Compound  Space group  System  Theory  Remark  Result  experiment
InAlPAs  Pmn21  (100) surface, 6.1 Å film  r2SCAN+rVV10  -  ionization energy 5.65 eV  -
Hf2VS3Se3  Cm  sheet, 2 layers  HSE06+D3(BJ)  -  total magnetic moment per atom 0.11 μB/atom  -
orthorhombic VW3N4(100) surface  Imm2  4.2 Å slab  PBEsol  -  γ_surf 2.66 J m-2  -
orthorhombic TaW5Mo  Fmm2  -  r²SCAN  -  density of states within about 0.2 eV of the Fermi energy 0.383 states/eV per atom  -
cubic TaCoNiAl(110) surface  F-43m  6.3 Å slab  r²SCAN  -  mean NN distance 2.470 Å; z_max − z_min of the slab's atomic positions 4.210 Å; closest atom–atom distance 2.409 Å  -
Ba2HfNbO6  I4/mmm  Se substituting for O, 1 in 18  vdW-DF-C09  doubtful: it includes the strain energy of another functional's geometry  substitution energy E_sub 6.03 eV  -
L12-ordered CrPt3  -  Co atom occupying a Cr lattice site, 1 out of 8  r2SCAN+rVV10  doubtful  total spin magnetic moment of the cell 23.64 Bohr magnetons  -
rhombohedral K8Na3Tl13  R-3m  Sr atom occupying a K lattice site (12-fold site), 1 out of 8  PBEsol  -  density of states within about 0.4 eV of the Fermi energy 0.310 states/eV per atom  -
orthorhombic ordered Sc0.75Ga0.25N  Cmmm  -  r²SCAN  -  cell parameter a 6.233 Å; lattice constant b 8.995 Å; lattice constant c 3.143 Å  -
hexagonal Co  P6/mmm  -  PBEsol+SOC  -  density of states within about 0.2 eV of the Fermi energy 0.743 states/eV per atom; maximum spin magnetic moment on a single atom 1.642 Bohr magnetons; maximum absolute m_orb over all atomic sites 0.069 Bohr magnetons  Co (P63/mmc): ordered moment = 1.72 μB (for Co, 0 K, neutron diffraction)
Ba2HgAsSb  P21/m  (100) surface, 15.3 Å film  HSE12s  -  ionization energy 3.25 eV  -
orthorhombic Ba7Al4Ge9  Fmm2  neutral missing Ge atom (site 3 of 5), 40-atom simulation cell, with respect to the elemental phases  PET-OMat-S (machine-learned potential)  -  formation energy E_f 1.51 eV  -